With DFT (PBEsol), we obtain for C2 Ta1 V1 (No. 123) (on the lattice of TaNbC2) a near-Fermi-level density of states (DOS, window half-width ≈ 0.2 eV) of 0.582 states/eV per atom and an average Fermi velocity of 4.658 10⁵ m/s.
With rev-vdW-DF2, we obtain for Hg1 Pb1 Se2 (No. 187) a calculated density of 6.514 g cm⁻³, a mean distance to the closest neighbouring atom of 2.730 Å, a cell parameter a of 4.326 Å, a length of lattice vector c of 17.80 Å and a Hg-site bond length averaged over the 3 nearest neighbours of 2.598 Å.
With SevenNet-l3i5 (machine-learned potential), we obtain for ordered Hf₀.₂₅Zr₀.₂₅Ti₀.₅N (No. 47) a B_0 of 258 GPa.
Calculations on Bi2 Cl1 O4 Y1 (No. 123) (+1.5% biaxial strain in the (110) plane) with DFT (PBEsol) yield a static k value of 27.8.
Calculations on Ga1 In1 O4 Zn1 (No. 160) (-0.75% biaxial strain in the (0001) plane) with DFT (PBE) yield an average electron effective mass of 0.18 m0. Experiment gives unstrained Ga1 In1 O4 Zn1 (amorphous) an electron mass of 0.34 m_e.
With HSE06@PBE, we obtain for Ga1 S1 (No. 186) a calculated minimum vertical band gap of 2.413 eV. As measured, Ga1 S1 (phase not stated) has a smallest direct gap of 3.05 eV (single crystal, 77 K).
With r2SCAN+D3(BJ), we obtain for O4 Ru1 (No. 15) a calculated minimum vertical band gap of 2.652 eV.
With DFT (PBE), we obtain for In1 N4 Sc2 Y1 (No. 119) a calculated E_g of 0.74 eV.